{"compound": "NbI2Br2", "space_group": "Immm", "system": "scheme: MBD-FI, parts: chains", "method": "HSE06+TS (on r2SCAN+D3's structures)", "binding energy between chains from HSE06 with Tkatchenko–Scheffler dispersion [meV/Å]": 162}